Compound & Space group & Functional & V/N [Å3/atom] \\
\hline
orthorhombic Ni4InAuZn2 & Cmmm, #65 & DFT (r2SCAN) & 13.1 \\
orthorhombic MoPt2Cu & Cmmm, #65 & optPBE-vdW & 14.8 \\
Cd5SSe2Te2 & Cm & DFT (r2SCAN) & 30.5 \\
hexagonal TaWGe & P-62m, #189 & r²SCAN-L & 16.1 \\